First-principles data

CuAu-ordered Al0.5Ga0.5N | SevenNet-l3i5+D3(BJ) (machine-learned potential) | largest normal-mode wavenumber at the simulation cell's Brillouin-zone center: 723.6 1/cm | formation energy referenced to the F-43m phases of GaN and AlN: -4.887 meV atom⁻¹